* orthorhombic SrZnHf₂N₄ in Cmcm: r2SCAN + SOC (remark: The undoped crystal's own electrons and holes change the coefficient by 10 μV/K or more up to 10¹⁸ per cm³ at 900 K, and the second set's often at heavier doping and lower temperature too. Those values hang on the gap, and on giving electrons and holes the same relaxation time. r2SCAN usually makes a gap too narrow. HSE06 gives these bands a gap of 1.57 eV) intrinsic conductivity per unit relaxation time (σ/τ) at T = 600 K 0.00036 ×10¹⁸ per Ω m s, intrinsic conductivity per unit relaxation time (σ/τ) at T = 900 K 0.019 ×10¹⁸ per Ω m s
* CuRhO2 in P63/mmc: r2SCAN + SOC (remark: The undoped crystal's own electrons and holes change the coefficient by 10 μV/K or more up to 10¹⁹ per cm³ at 900 K, and the second set's often at heavier doping and lower temperature too. Those values, of which some even have their sign reversed, hang on the gap, and on giving electrons and holes the same relaxation time. r2SCAN usually makes a gap too narrow. HSE06 gives these bands a gap of 2.25 eV) intrinsic conductivity per unit relaxation time (σ/τ) at T = 600 K 0.0016 ×10¹⁸ per Ω m s, intrinsic conductivity per unit relaxation time (σ/τ) at T = 900 K 0.071 ×10¹⁸ per Ω m s
* monoclinic SbTeSe in C2/m: HSE06 + SOC smallest principal value of intrinsic σ/τ at 300 K 0.014 ×10¹⁸ per Ω m s, smallest principal value of intrinsic σ/τ at 600 K 0.39 ×10¹⁸ per Ω m s, smallest principal value of intrinsic σ/τ at 900 K 1.6 ×10¹⁸ per Ω m s
* orthorhombic NbO₂I in Pnma: HSE06 + SOC undoped conductivity σ along lattice vector b divided by scattering time τ at 900 K 0.00017 ×10¹⁸ per Ω m s, undoped conductivity σ along lattice vector c divided by scattering time τ at 900 K 0.00070 ×10¹⁸ per Ω m s
* orthorhombic PdS₂: HSE06 + SOC intrinsic a-axis conductivity per unit relaxation time (σa/τ) at T = 600 K 0.0015 ×10¹⁸ per Ω m s, intrinsic a-axis conductivity per unit relaxation time (σa/τ) at T = 900 K 0.044 ×10¹⁸ per Ω m s, undoped conductivity σ along lattice vector b divided by scattering time τ at 600 K 0.0026 ×10¹⁸ per Ω m s, undoped conductivity σ along lattice vector b divided by scattering time τ at 900 K 0.073 ×10¹⁸ per Ω m s, undoped conductivity σ along lattice vector c divided by scattering time τ at 600 K 0.0029 ×10¹⁸ per Ω m s, undoped conductivity σ along lattice vector c divided by scattering time τ at 900 K 0.081 ×10¹⁸ per Ω m s
* rhombohedral ordered Ga₀.₅Al₀.₅P in R3m: r2SCAN + SOC intrinsic a-axis conductivity per unit relaxation time (σa/τ) at T = 900 K 0.00014 ×10¹⁸ per Ω m s, undoped conductivity σ along lattice vector c divided by scattering time τ at 900 K 0.00016 ×10¹⁸ per Ω m s
* CaAl2Si2-type BaMg₂As₂: r2SCAN + SOC intrinsic conductivity per unit relaxation time (σ/τ) at T = 900 K 0.0029 ×10¹⁸ per Ω m s
* tetragonal Hf₂Pd₂AlBi in I4̄2d: r2SCAN + SOC (remark: The undoped crystal's own electrons and holes change the coefficient by 10 μV/K or more up to 10¹⁹ per cm³ at 600 K and up to 10²⁰ at 900 K, and the second set's often at heavier doping and lower temperature too. Those values, of which some even have their sign reversed, hang on the gap, and on giving electrons and holes the same relaxation time. HSE06 gives these bands a gap of 0.56 eV) intrinsic conductivity per unit relaxation time (σ/τ) at T = 300 K 0.00048 ×10¹⁸ per Ω m s, intrinsic conductivity per unit relaxation time (σ/τ) at T = 600 K 0.12 ×10¹⁸ per Ω m s, intrinsic conductivity per unit relaxation time (σ/τ) at T = 900 K 0.96 ×10¹⁸ per Ω m s